We ran r2SCAN+rVV10 on the band of the rock of CH3 bonded to N (mixed with the antisymmetric N-C stretch of CH3 bonded to N; the 3rd highest in wavenumber of 3 such; 6 modes per cell) at the reacting site after the step Ti(NMe2)4 → Ti(NMe2)3* + NMe2* on bare Ru(0001) (1.0 nm² cell) (remark: such values missed their lab check in r2SCAN+rVV10; the product may have lower forms) and found that its harmonic vibrational frequency (intensity-weighted average) is 1069 cm⁻¹ and its vibrational wavenumber in the harmonic approximation with hydrogen exchanged for deuterium is 822 cm⁻¹.
When the reaction in water of the OH⁻ anion with the silicon nitride model compound SiF3-NHSiH3 to break the Si–N bond (1 extra explicit H2O, 1 M etchant, associative mechanism) is calculated with ωB97M-V/SMD//B3LYP-D4 (remark: this method missed its lab check; with so few waters the barrier may be far off; ωB97M-V's Si-N barriers are far below those from measured etch rates), the Gibbs free energy barrier at 25 °C (largest rise from the reactants or any preceding minimum) is 74.9 kJ mol⁻¹ and the log10(k_Eyring/s⁻¹) per bond at 25 °C with 1 mol/L etchant is -0.3.
When the gas-phase protolysis NiCp2 + CH3CH2OH → Ni(CH3CH2O)Cp + CpH is calculated with ωB97M-V//ωB97X-D3(BJ), the transmission coefficient κ (Eckart tunneling, highest TS, 100 °C) is 0.62, the transmission coefficient κ (Eckart tunneling, highest TS, 200 °C) is 0.65, the transmission coefficient κ (Eckart tunneling, highest TS, 300 °C) is 0.68 and the transmission coefficient κ (Eckart tunneling, highest TS, 400 °C) is 0.70.
When the aqueous cleavage of the Si-O bond of Si(OSiH3)(OH)2-OH (a cluster model of SiO2) by H2PO4⁻ (3 further explicit waters, etchant at 1 mol/L, associative path) is calculated with LC-ωPBE-D3(BJ)/SMD//B3LYP-D4 (remark: this method missed its lab check), the Gibbs energy change ΔG for forming the prereaction complex from the separated reactants at 25 °C is 7.5 kJ mol⁻¹, the G(TS1) − G(separated reactants) for Si–O formation at 25 °C is 40.7 kJ mol⁻¹, the Gibbs free energy of the first intermediate (adduct) relative to the separated reactants at 25 °C is 31.6 kJ mol⁻¹, the Gibbs free energy change from the isolated reactants to the second transition state (hydrogen transfer) at 25 °C is 41.0 kJ mol⁻¹, the relative free energy at 25 °C of the adduct formed as the second intermediate, with the sum of the isolated reactants set to zero is 42.8 kJ mol⁻¹ and the G_rel of the 3rd TS (Si-O bond-breaking step, T = 25 °C, zero at isolated reactants) is 48.7 kJ mol⁻¹.